- AsNb5Sb5Ta (space group Imm2): MACE-MPA-0 (machine-learned potential) atomic volume 20.8 Å3/atom